Calculated properties

compound & theory & remark & result \\
\hline
one B atom on free-standing pristine hexagonal bilayer SiO2 & rev-vdW-DF2 on r2SCAN+rVV10 geometries & r2SCAN+rVV10 missed the one such barrier measured; partly strain, at r2SCAN+rVV10's lattice constant & barrier height for translocation through the sheet starting from where it lands 0.22 eV; energy of the penetration transition state with respect to the isolated atom 0.00 eV; barrier to pass through the sheet from its deepest site 0.36 eV \\
one Rh atom on free-standing pristine monolayer GaSe & RPBE on r2SCAN+rVV10 geometries & not checked against measurements; a trap on the path costs more to leave & cross-layer diffusion barrier starting at the landing site 0.13 eV \\
Au adatom on freestanding 1T-PtSe₂ (monolayer) with an isolated Pt vacancy & HSE06+rVV10 on r2SCAN+rVV10 geometries & not checked against measurements; a trap on the path costs more to leave; leaving the opening costs more & top-to-bottom penetration barrier (Eb) from the as-landed adsorbed state 0.00 eV; Ea for penetration of the sheet from below, from the landing site 1.67 eV \\
one Cr atom on suspended single-layer 1T-HfS₂ with a closest-spaced pair of V_S, one per face & rev-vdW-DF2 on r2SCAN+rVV10 geometries & not checked against measurements & cross-layer diffusion barrier starting at the landing site 1.51 eV \\
one Fe atom on free-standing monolayer 1H-TaS2 with O in place of one S of the upper face & rev-vdW-DF2 & not checked against measurements; the path crosses beside the opening; assumes that the spin changes freely & top-to-bottom penetration barrier (Eb) from the as-landed adsorbed state 2.13 eV; Ea for penetration of the sheet from below, from the landing site 2.32 eV; barrier to cross the sheet from its most stable binding site 2.48 eV \\
one Al atom on free-standing graphene with a Stone-Wales defect & r2SCAN+rVV10 & not checked against measurements & cross-layer diffusion barrier starting at the landing site 4.12 eV \\
free-standing h-BN monolayer with one B vacancy and one Rh adatom, at 2% biaxial tensile strain & HSE06+rVV10 on r2SCAN+rVV10 geometries & not checked against measurements; leaving the opening costs more & cross-layer diffusion barrier starting at the landing site 2.17 eV \\
one tin atom on an unsupported 1H-phase WSe₂ monolayer with one selenium vacancy on the upper side & HSE06+rVV10 on r2SCAN+rVV10 geometries & not checked against measurements; assumes that the spin changes freely & top-to-bottom penetration barrier (Eb) from the as-landed adsorbed state 6.39 eV; Ea for penetration of the sheet from below, from the landing site 3.81 eV \\
single Ag atom on free-standing graphene with a divacancy co-doped by N and O alternating over its 4 rim sites & rev-vdW-DF2 on r2SCAN+rVV10 geometries & not checked against measurements & cross-layer diffusion barrier starting at the landing site 1.24 eV \\
one Al atom on a free-standing 1H-TaS₂ sheet with an O impurity on one S site of the upper surface & RPBE on rev-vdW-DF2 geometries & not checked against measurements & top-to-bottom penetration barrier (Eb) from the as-landed adsorbed state 2.68 eV; Ea for penetration of the sheet from below, from the landing site 2.60 eV \\
one Re atom on a free-standing pristine MoS₂ monolayer with the trigonal prismatic 1H structure & RPBE on r2SCAN+rVV10 geometries & not checked against measurements; the top is a crossing of two electronic states; a trap on the path costs more to leave; assumes that the spin changes freely & cross-layer diffusion barrier starting at the landing site 1.89 eV \\
one Ga atom on free-standing pristine monolayer 1H-MoSe2 & rev-vdW-DF2 on r2SCAN+rVV10 geometries & not checked against measurements & cross-layer diffusion barrier starting at the landing site 3.41 eV \\
single manganese adatom on suspended monolayer HfSe₂ (1T polytype) without defects & RPBE on r2SCAN+rVV10 geometries & not checked against measurements & cross-layer diffusion barrier starting at the landing site 1.82 eV \\
single S atom on freestanding graphene with one N-substituted nanopore (six-carbon ring removed, all 6 rim C atoms replaced) & r2SCAN+rVV10 & r2SCAN+rVV10 missed the one such barrier measured; the atom falls into the opening, which then holds it & barrier height for translocation through the sheet starting from where it lands 0.00 eV \\
one Nb atom on free-standing monolayer 1H-MoS2 with a 21.8° tilt boundary of pentagons and heptagons, with Mo-Mo bonds & RPBE on r2SCAN+rVV10 geometries & not checked against measurements; leaving the opening costs more & cross-layer diffusion barrier starting at the landing site 1.23 eV \\
one Au atom on suspended single-layer 1H-MoS₂ with two adjacent S2 double vacancies, each an empty column & RPBE on r2SCAN+rVV10 geometries & not checked against measurements; leaving the opening costs more & cross-layer diffusion barrier starting at the landing site 2.76 eV \\